formula  symmetry  case  theory  result
TlAgCd2Te3  P63/mmc  (21-30) surface  r2SCAN+rVV10  E_surf 0.34 J m⁻²
monoclinic YBiIn2O6  P2_1/m  -  r2SCAN+rVV10  ΔE_f -2.24 eV atom⁻¹